Compound; Symmetry; Case; Method; Remark; Result
monoclinic gallia; -; S–vacancy complex (S_O–v_O); HSE; -; "(2+/4+) transition level above the valence band 1.11 eV; (2+/4+) transition level below the conduction band 3.07 eV; (0/2+) transition level above the valence band 2.99 eV; (0/2+) transition level below the conduction band 1.19 eV"
CdSO4·H2O; P21/c; C on O's site, site 4e at 0.11 0.74 0.61; HSE; -; "(2−/−) double acceptor level above the valence band 4.38 eV; (2−/−) double acceptor level below the conduction band 1.24 eV"
corundum (aluminium oxide); -; Y–vacancy complex (Y_Al–v_Al); PBE0; "Y_Al–v_Al(+1) can rearrange into a lower defect; the host may rearrange around Y_Al–v_Al(+1); Y_Al–v_Al can rearrange into a lower defect"; (0/+) donor level above the valence band 1.39 eV
monoclinic ZrO2; P21/c; Mg on Zr's site next to Sr on Zr's site; PBE0; the host may rearrange around Mg_Zr–Sr_Zr(-2); (4−/2−) transition level above the valence band 2.61 eV
tetragonal SnZnCuAgSe4; I-4, #82; Sr atom occupying an Ag lattice site (Sr_Ag); r2SCAN+rVV10 with HSE06 band edges; -; "(0/+) donor level above the valence band 0.78 eV; (0/+) donor level below the conduction band 0.01 eV"
monoclinic C9H7AgN2; P21, #4; O atom occupying a N lattice site (O_N), position 2a, x/a = 0.02, y/b = 0.51, z/c = 0.29; HSE; -; "(0/+) donor level above the valence band 2.23 eV; (0/+) donor level below the conduction band 1.54 eV; (−/0) acceptor level above the valence band 3.57 eV; (−/0) acceptor level below the conduction band 0.20 eV"
Zn3BeTe4; I-42m; Pm on Zn's site, site 2a at 0 0 0; HSE; 4f levels left out; "(0/+) donor level above the valence band 1.91 eV; (0/+) donor level below the conduction band 0.87 eV; (−/0) acceptor level above the valence band 2.31 eV; (−/0) acceptor level below the conduction band 0.47 eV; (2−/−) double acceptor level above the valence band 2.75 eV; (2−/−) double acceptor level below the conduction band 0.04 eV"
monoclinic Rb2SbB3O8; P21/c, #14; missing Rb atom (v_Rb), 4e Wyckoff site, (x, y, z) = (0.25, 0.1, 0.02); HSE; further charges may be stable; "(−/0) acceptor level above the valence band 0.91 eV; (−/0) acceptor level below the conduction band 4.76 eV"
rhombohedral AlZnAsSe; R3m, #160; missing Se atom (v_Se); DD-RSH-CAM; further charges may be stable; "(0/2+) transition level above the valence band 1.19 eV; (0/2+) transition level below the conduction band 1.65 eV; (2−/0) transition level above the valence band 2.28 eV; (2−/0) transition level below the conduction band 0.56 eV"
monoclinic IrSbAs; P21/c, #14; missing Ir atom (v_Ir); r2SCAN with HSE06 band edges; further charges may be stable; "(−/0) acceptor level above the valence band 0.61 eV; (−/0) acceptor level below the conduction band 0.66 eV; (2−/−) double acceptor level above the valence band 0.97 eV; (2−/−) double acceptor level below the conduction band 0.31 eV"
cubic ScF3 (scandium trifluoride); Pm-3m, #221; Li interstitial (Li_i); DD-RSH-CAM; further charges may be stable; "(0/+) donor level above the valence band 12.00 eV; (0/+) donor level below the conduction band 2.09 eV"
orthorhombic HgCuSeBr; Pmma, #51; missing Cu atom (v_Cu); r2SCAN+rVV10 with HSE06 band edges; further charges may be stable; "(−/0) acceptor level above the valence band 0.18 eV; (−/0) acceptor level below the conduction band 1.64 eV"
tetragonal ZnAg2SiTe4; I-4, #82; F atom occupying a Te lattice site (F_Te); r2SCAN+rVV10 with HSE06 band edges; -; "(−/+) transition level above the valence band 1.02 eV; (−/+) transition level below the conduction band 0.54 eV"
InGeSe; R-3m; As on Se's site; HSE; -; "(−/0) acceptor level above the valence band 0.02 eV; (−/0) acceptor level below the conduction band 0.72 eV"
tetragonal Zn3P2S8; P-4n2, #118; native S interstitial (S_i); HSE; -; "(0/2+) transition level above the valence band 0.55 eV; (0/2+) transition level below the conduction band 2.91 eV; (2−/0) transition level above the valence band 2.74 eV; (2−/0) transition level below the conduction band 0.72 eV"
trigonal Zn4MgS5; P3m1, #156; Li atom occupying a Mg lattice site (Li_Mg), position 1a, x/a = 0, y/b = 0, z/c = 0; r2SCAN with HSE06 band edges; further charges may be stable; "(−/0) acceptor level above the valence band 0.48 eV; (−/0) acceptor level below the conduction band 2.97 eV"